Computed values

Within HSE06, interstitial In near the interface of amorphous Al2O3 on amorphous InGa3Zn2O8 (1.7 Å into the amorphous InGa3Zn2O8 from interface 1, bonded to 5 O at charge +3, bonded to 3 O + 1 Zn at charge +1) (remark: one site in one model; one charge is only metastable; the glass itself may hold the carrier; includes a wider rearrangement of the stack; not converged with the cell's size; this method missed its lab check; includes rebonding) is found to have an E − E$_V$ of amorphous InGa$_3$Zn$_2$O$_8$ for the vertical +2 → +3 transition of 0.89 eV, a reorganisation energy released in charge state +3 after vertical charge transition from +2 of 2.56 eV and a configuration-coordinate difference ΔQ between the +3 and +2 charge states of 27.9 amu^½ Å.